First-principles data

[r2SCAN+rVV10] Ge(001)-2x1:H, reaction H* + H* → H2(g) (recombinative desorption) at facing atoms of two dimer rows (Ge-H and Sn-H), cell cross-section 2.56 nm² parallel to the surface: H-H distance at the transition state (a bond that the reaction forms) = 1.11 Å, Ge-H distance at the transition state (a bond that the reaction breaks) = 1.83 Å, Sn-H distance at the transition state (a bond that the reaction breaks) = 2.06 Å, lower bound on the transition state's imaginary frequency = 1201 cm-1